DFT results

r2SCAN with a full core hole gives an O atom (neighbours Zn at 1.92 Å (which has 4 O), Zn at 1.98 Å (4 O), Zn at 2.01 Å (4 O), In at 2.25 Å (5 O)) in amorphous ternary oxide containing indium and zinc in a mole ratio of 1 to 5 (sample 1, generated by quenching, no defect introduced, smeared by 1 eV, energy axis anchored to the peak position measured for ZnO) (remark: not checked against measurements; a learned potential made the glass) a maximum cross-section σ$_{max}$ of the 1st of 2 O K-edge absorption peaks of 0.87 Mb and an O K-edge absorption cross section at the 2nd of 2 peaks of 0.88 Mb.

r2SCAN with a full core hole gives an O atom (neighbours Ga at 1.82 Å (which has 4 O), Ga at 1.97 Å (5 O), Ga at 2.11 Å (5 O), Ga at 2.24 Å (5 O)) in amorphous ternary oxide containing gallium and zinc in a mole ratio of 2 to 1 (sample 5, generated by quenching, no defect introduced, smeared by 1 eV, energy axis anchored to the peak position measured for ZnO) (remark: not checked against measurements; a learned potential made the glass) a maximum cross-section σ$_{max}$ of the 1st of 4 O K-edge absorption peaks of 0.85 Mb, an O K-edge absorption cross section at the 2nd of 4 peaks of 0.88 Mb, an O K-edge NEXAFS cross section at the 3rd of 4 maxima of 1.10 Mb and an O K-edge XAS peak cross-section (peak 4 of 4) of 0.32 Mb.

r2SCAN with half a core hole predicts that an O atom (of a hydroxyl; neighbours In at 2.24 Å (which has 6 O), In at 2.25 Å (6 O), In at 2.25 Å (5 O); H at 0.977 Å; 0.98 Å from the defect) at interstitial H (charge +1; as a hydroxyl; nearest metals In at 2.8 Å, In at 2.8 Å, Ga at 2.8 Å, In at 2.9 Å and Ga at 2.9 Å) in amorphous InGaZnO4 of low density (4.75 g/cm³) (1 eV broadening, energy scale calibrated to ZnO's measured peak) (remark: not checked against measurements; a learned potential made the glass) has a maximum cross-section σ$_{max}$ of the 1st of 2 O K-edge absorption peaks of 0.76 Mb and an O K-edge absorption cross section at the 2nd of 2 peaks of 2.00 Mb.

r2SCAN with half a core hole predicts that an O atom (of a hydroxyl; neighbours In at 2.08 Å (which has 6 O), In at 2.29 Å (6 O), In at 2.51 Å (7 O); H at 0.982 Å; 0.98 Å from the defect) at interstitial H (charge +1; as a hydroxyl; nearest metals Zn at 2.5 Å, In at 2.5 Å, Ga at 2.7 Å, In at 2.7 Å and In at 2.9 Å) in non-crystalline In–Ga–Zn oxide with [In]:[Ga]:[Zn] = 2:1:1 (broadened by 1 eV, energy scale aligned to the experimental peak of ZnO) (remark: not checked against measurements; a learned potential made the glass; includes a lasting rearrangement of the glass) has a maximum cross-section σ$_{max}$ of the 1st of 3 O K-edge absorption peaks of 0.76 Mb, an O K-edge absorption cross section at the 2nd of 3 peaks of 1.23 Mb and an O K-edge NEXAFS cross section at the 3rd of 3 maxima of 0.89 Mb.

r2SCAN with half a core hole predicts that an O atom (neighbours In at 2.17 Å (which has 6 O), In at 2.20 Å (3 O), In at 2.23 Å (6 O), In at 2.34 Å (6 O); 3.5 Å from the defect) at an O vacancy (charge 0; the missing O was bonded to 3 In; nearest metals In at 1.7 Å, In at 1.8 Å, In at 2.8 Å, In at 3.3 Å and In at 3.7 Å) in amorphous ternary oxide containing indium and zinc in a mole ratio of 2 to 1 (broadened by 1 eV, energy scale aligned to the experimental peak of ZnO) (remark: not checked against measurements; a learned potential made the glass) has a maximum cross-section σ$_{max}$ of the 1st of 2 O K-edge absorption peaks of 0.84 Mb and an O K-edge absorption cross section at the 2nd of 2 peaks of 1.15 Mb.

r2SCAN with a full core hole gives an O atom (neighbours In at 2.09 Å (which has 5 O), In at 2.17 Å (6 O), In at 2.28 Å (6 O), In at 2.42 Å (6 O)) in non-crystalline In–Ga–Zn oxide with [In]:[Ga]:[Zn] = 3:2:1 (sample 1, generated by quenching, no defect introduced, smeared by 1 eV, energy axis anchored to the peak position measured for ZnO) (remark: not checked against measurements; a learned potential made the glass) a maximum cross-section σ$_{max}$ of the 1st of 3 O K-edge absorption peaks of 1.12 Mb, an O K-edge absorption cross section at the 2nd of 3 peaks of 0.90 Mb and an O K-edge NEXAFS cross section at the 3rd of 3 maxima of 0.37 Mb.

r2SCAN with a full core hole gives an O atom (neighbours Ga at 1.88 Å (which has 4 O), Ga at 1.88 Å (5 O), In at 2.20 Å (5 O); 2.26 Å from the defect) at an O vacancy (charge +2; the missing O was bonded to 2 In and 2 Ga; nearest metals In at 2.0 Å, Ga at 2.3 Å, Ga at 2.4 Å, In at 2.5 Å and In at 3.5 Å) in amorphous ternary oxide containing indium and gallium in a mole ratio of 1 to 2 (broadened by 1 eV, energy scale aligned to the experimental peak of ZnO) (remark: not checked against measurements; a learned potential made the glass) a maximum cross-section σ$_{max}$ of the 1st of 4 O K-edge absorption peaks of 1.08 Mb, an O K-edge absorption cross section at the 2nd of 4 peaks of 1.00 Mb, an O K-edge NEXAFS cross section at the 3rd of 4 maxima of 0.70 Mb and an O K-edge XAS peak cross-section (peak 4 of 4) of 0.53 Mb.

r2SCAN with half a core hole predicts that an O atom (neighbours Ga at 1.83 Å (which has 4 O), Ga at 2.07 Å (5 O), In at 2.26 Å (6 O), In at 2.45 Å (6 O)) in non-crystalline In–Ga–Zn oxide with [In]:[Ga]:[Zn] = 4:1:1 (sample 6, generated by quenching, no defect introduced, smeared by 1 eV, energy axis anchored to the peak position measured for ZnO) (remark: not checked against measurements; a learned potential made the glass) has a maximum cross-section σ$_{max}$ of the 1st of 3 O K-edge absorption peaks of 1.36 Mb, an O K-edge absorption cross section at the 2nd of 3 peaks of 0.94 Mb and an O K-edge NEXAFS cross section at the 3rd of 3 maxima of 0.79 Mb.

r2SCAN with a full core hole gives an O atom (neighbours Ga at 1.86 Å (which has 4 O), Ga at 1.90 Å (4 O), Zn at 1.93 Å (4 O)) in amorphous Ga-Zn oxide (Ga:Zn = 1:1) (defect-free, quenched sample 7, 1 eV broadening, energy scale calibrated to ZnO's measured peak) (remark: not checked against measurements; a learned potential made the glass) a maximum cross-section σ$_{max}$ of the 1st of 2 O K-edge absorption peaks of 1.48 Mb and an O K-edge absorption cross section at the 2nd of 2 peaks of 0.96 Mb.

LAK with a full core hole on r2SCAN geometries gives an O atom (neighbours Ga at 1.82 Å (which has 4 O), Zn at 1.93 Å (4 O), Zn at 1.93 Å (5 O)) in non-crystalline In–Ga–Zn oxide with [In]:[Ga]:[Zn] = 1:3:6 (sample 6, generated by quenching, no defect introduced, smeared by 1 eV, energy axis anchored to the peak position measured for ZnO) (remark: not checked against measurements; a learned potential made the glass) a maximum cross-section σ$_{max}$ of the 1st of 3 O K-edge absorption peaks of 1.16 Mb, an O K-edge absorption cross section at the 2nd of 3 peaks of 0.68 Mb and an O K-edge NEXAFS cross section at the 3rd of 3 maxima of 0.47 Mb.

r2SCAN with half a core hole predicts that an O atom (neighbours In at 2.15 Å (which has 5 O), In at 2.16 Å (6 O), In at 2.25 Å (4 O), In at 2.34 Å (5 O); 2.33 Å from the defect) at an O vacancy (charge 0; the missing O was bonded to 4 In; nearest metals In at 1.7 Å, In at 2.2 Å, In at 2.3 Å, In at 2.6 Å and In at 3.8 Å) in amorphous In$_2$O$_3$ (broadened by 1 eV, energy scale aligned to the experimental peak of ZnO) (remark: not checked against measurements; a learned potential made the glass; it may ionize in a larger cell; includes a lasting rearrangement of the glass) has a maximum cross-section σ$_{max}$ of the 1st of 2 O K-edge absorption peaks of 1.21 Mb and an O K-edge absorption cross section at the 2nd of 2 peaks of 0.77 Mb.

r2SCAN with half a core hole predicts that an O atom (neighbours In at 2.09 Å (which has 6 O), In at 2.12 Å (6 O), In at 2.16 Å (6 O)) in amorphous ternary oxide containing indium and gallium in a mole ratio of 2 to 1 (sample 3, generated by quenching, no defect introduced, smeared by 1 eV, energy axis anchored to the peak position measured for ZnO) (remark: not checked against measurements; a learned potential made the glass) has a maximum cross-section σ$_{max}$ of the 1st of 2 O K-edge absorption peaks of 1.34 Mb and an O K-edge absorption cross section at the 2nd of 2 peaks of 0.88 Mb.

r2SCAN with half a core hole gives an O atom (of a hydroxyl; neighbours Ga at 1.90 Å (which has 4 O), Zn at 2.08 Å (4 O), Zn at 2.26 Å (5 O); H at 1.012 Å; 1.01 Å from the defect) at interstitial H (charge +1; as a hydroxyl; nearest metals Ga at 2.4 Å, Zn at 2.4 Å, Zn at 2.5 Å, Ga at 2.6 Å and Zn at 2.7 Å) in amorphous Ga-Zn oxide (Ga:Zn = 1:5) (1 eV broadening, energy scale calibrated to ZnO's measured peak) (remark: not checked against measurements; a learned potential made the glass) a maximum cross-section σ$_{max}$ of the 1st of 3 O K-edge absorption peaks of 1.26 Mb, an O K-edge absorption cross section at the 2nd of 3 peaks of 1.26 Mb and an O K-edge NEXAFS cross section at the 3rd of 3 maxima of 0.54 Mb.

LAK with a full core hole on r2SCAN geometries predicts that an O atom (neighbours Ga at 1.84 Å (which has 4 O), Ga at 1.86 Å (4 O), Ga at 2.16 Å (5 O), Zn at 2.29 Å (5 O)) in amorphous Ga-Zn oxide (Ga:Zn = 5:1) (defect-free, quenched sample 2, 1 eV broadening, energy scale calibrated to ZnO's measured peak) (remark: not checked against measurements; a learned potential made the glass) has a maximum cross-section σ$_{max}$ of the 1st of 2 O K-edge absorption peaks of 1.19 Mb and an O K-edge absorption cross section at the 2nd of 2 peaks of 0.52 Mb.

r2SCAN with a full core hole predicts that an O atom (neighbours Zn at 1.96 Å (which has 4 O), In at 2.11 Å (5 O), In at 2.23 Å (6 O), In at 2.46 Å (5 O); 2.14 Å from the defect) at an O vacancy (charge +2; the missing O was bonded to 2 In and 1 Ga; nearest metals In at 1.7 Å, Ga at 2.1 Å, In at 2.5 Å, Ga at 2.8 Å and Zn at 3.0 Å) in non-crystalline In–Ga–Zn oxide with [In]:[Ga]:[Zn] = 2:3:1 (broadened by 1 eV, energy scale aligned to the experimental peak of ZnO) (remark: not checked against measurements; a learned potential made the glass; includes a lasting rearrangement of the glass) has a maximum cross-section σ$_{max}$ of the 1st of 2 O K-edge absorption peaks of 1.26 Mb and an O K-edge absorption cross section at the 2nd of 2 peaks of 0.77 Mb.

r2SCAN with a full core hole predicts that an O atom (neighbours Zn at 1.97 Å (which has 4 O), Zn at 1.99 Å (5 O), Zn at 2.11 Å (4 O), In at 2.15 Å (6 O)) in amorphous ternary oxide containing indium and zinc in a mole ratio of 1 to 2 (sample 5, generated by quenching, no defect introduced, smeared by 1 eV, energy axis anchored to the peak position measured for ZnO) (remark: not checked against measurements; a learned potential made the glass) has a maximum cross-section σ$_{max}$ of the 1st of 2 O K-edge absorption peaks of 0.98 Mb and an O K-edge absorption cross section at the 2nd of 2 peaks of 0.95 Mb.

r2SCAN with half a core hole predicts that an O atom (neighbours In at 2.06 Å (which has 4 O), In at 2.13 Å (6 O), In at 2.13 Å (6 O), In at 2.46 Å (6 O)) in amorphous ternary oxide containing indium and zinc in a mole ratio of 5 to 1 (sample 5, generated by quenching, no defect introduced, smeared by 1 eV, energy axis anchored to the peak position measured for ZnO) (remark: not checked against measurements; a learned potential made the glass) has a maximum cross-section σ$_{max}$ of the 1st of 2 O K-edge absorption peaks of 0.98 Mb and an O K-edge absorption cross section at the 2nd of 2 peaks of 1.05 Mb.

LAK with a full core hole on r2SCAN geometries gives an O atom (of a hydroxyl; neighbours In at 2.16 Å (which has 5 O), In at 2.24 Å (6 O), In at 2.30 Å (6 O); H at 1.020 Å; 1.02 Å from the defect) at interstitial H (charge +1; as a hydroxyl; nearest metals In at 2.3 Å, In at 2.6 Å, In at 2.7 Å, In at 2.7 Å and Ga at 3.0 Å) in amorphous In-Ga-Zn oxide (In:Ga:Zn = 2:2:1) (1 eV broadening, energy scale calibrated to ZnO's measured peak) (remark: not checked against measurements; a learned potential made the glass; includes a lasting rearrangement of the glass) a maximum cross-section σ$_{max}$ of the 1st of 3 O K-edge absorption peaks of 1.04 Mb, an O K-edge absorption cross section at the 2nd of 3 peaks of 1.21 Mb and an O K-edge NEXAFS cross section at the 3rd of 3 maxima of 0.40 Mb.

LAK with a full core hole on r2SCAN geometries gives an O atom (neighbours Zn at 1.95 Å (which has 4 O), Zn at 1.98 Å (4 O), Zn at 1.98 Å (4 O), Zn at 1.99 Å (4 O)) in non-crystalline In–Ga–Zn oxide with [In]:[Ga]:[Zn] = 1:1:4 (quenched configuration 2, free of defects, after an energy-lowering rearrangement, broadening width 1 eV, measured ZnO peak used as the energy calibration standard) (remark: not checked against measurements; a learned potential made the glass) a maximum cross-section σ$_{max}$ of the 1st of 4 O K-edge absorption peaks of 1.12 Mb, an O K-edge absorption cross section at the 2nd of 4 peaks of 0.91 Mb, an O K-edge NEXAFS cross section at the 3rd of 4 maxima of 0.39 Mb and an O K-edge XAS peak cross-section (peak 4 of 4) of 0.48 Mb.

r2SCAN with half a core hole gives an O atom (neighbours Ga at 1.96 Å (which has 4 O), Zn at 2.02 Å (4 O), Ga at 2.07 Å (4 O), Zn at 2.10 Å (4 O); 2.48 Å from the defect) at an O vacancy (charge +2; the missing O was bonded to 1 Ga and 3 Zn; nearest metals Ga at 2.1 Å, Zn at 2.3 Å, Zn at 2.4 Å, Zn at 2.5 Å and Zn at 3.2 Å) in amorphous Ga-Zn oxide (Ga:Zn = 1:2) (1 eV broadening, energy scale calibrated to ZnO's measured peak) (remark: not checked against measurements; a learned potential made the glass) a maximum cross-section σ$_{max}$ of the 1st of 3 O K-edge absorption peaks of 1.13 Mb, an O K-edge absorption cross section at the 2nd of 3 peaks of 1.32 Mb and an O K-edge NEXAFS cross section at the 3rd of 3 maxima of 0.56 Mb.

r2SCAN with half a core hole gives an O atom (neighbours Ga at 1.82 Å (which has 4 O), Ga at 1.85 Å (4 O), Zn at 2.22 Å (5 O)) in amorphous In-Ga-Zn oxide (In:Ga:Zn = 1:4:1) (defect-free, quenched sample 5, 1 eV broadening, energy scale calibrated to ZnO's measured peak) (remark: not checked against measurements; a learned potential made the glass) a maximum cross-section σ$_{max}$ of the 1st of 2 O K-edge absorption peaks of 1.56 Mb and an O K-edge absorption cross section at the 2nd of 2 peaks of 0.72 Mb.

r2SCAN with a full core hole gives an O atom (neighbours Zn at 1.95 Å (which has 4 O), In at 2.13 Å (5 O), In at 2.16 Å (5 O), In at 2.17 Å (6 O); 2.59 Å from the defect) at an O vacancy (charge 0; the missing O was bonded to 4 In; nearest metals In at 2.0 Å, In at 2.1 Å, In at 2.2 Å, In at 2.6 Å and Ga at 3.5 Å) in amorphous In-Ga-Zn oxide (In:Ga:Zn = 3:1:2) (1 eV broadening, energy scale calibrated to ZnO's measured peak) (remark: not checked against measurements; a learned potential made the glass; includes a lasting rearrangement of the glass) a maximum cross-section σ$_{max}$ of the 1st of 3 O K-edge absorption peaks of 0.82 Mb, an O K-edge absorption cross section at the 2nd of 3 peaks of 0.71 Mb and an O K-edge NEXAFS cross section at the 3rd of 3 maxima of 0.86 Mb.

LAK with a full core hole on r2SCAN geometries gives an O atom (neighbours Zn at 2.10 Å (which has 5 O), In at 2.20 Å (5 O), In at 2.27 Å (5 O), In at 2.33 Å (6 O); 2.66 Å from the defect) at an O vacancy (charge +2; the missing O was bonded to 2 In and 2 Zn; nearest metals Zn at 2.5 Å, Zn at 2.5 Å, In at 2.5 Å, In at 3.0 Å and Zn at 3.1 Å) in amorphous In-Ga-Zn oxide (In:Ga:Zn = 2:1:3) (1 eV broadening, energy scale calibrated to ZnO's measured peak) (remark: not checked against measurements; a learned potential made the glass) a maximum cross-section σ$_{max}$ of the 1st of 3 O K-edge absorption peaks of 1.00 Mb, an O K-edge absorption cross section at the 2nd of 3 peaks of 0.76 Mb and an O K-edge NEXAFS cross section at the 3rd of 3 maxima of 0.40 Mb.

LAK with a full core hole on r2SCAN geometries gives an O atom (of a hydroxyl; neighbours Zn at 2.13 Å (which has 4 O), In at 2.24 Å (6 O), In at 2.40 Å (5 O); H at 0.990 Å; 0.99 Å from the defect) at interstitial H (charge +1; as a hydroxyl; nearest metals Zn at 2.2 Å, In at 2.6 Å, In at 2.7 Å, In at 2.7 Å and In at 2.9 Å) in amorphous ternary oxide containing indium and zinc in a mole ratio of 1 to 1 (broadened by 1 eV, energy scale aligned to the experimental peak of ZnO) (remark: not checked against measurements; a learned potential made the glass) a maximum cross-section σ$_{max}$ of the 1st of 2 O K-edge absorption peaks of 0.91 Mb and an O K-edge absorption cross section at the 2nd of 2 peaks of 1.22 Mb.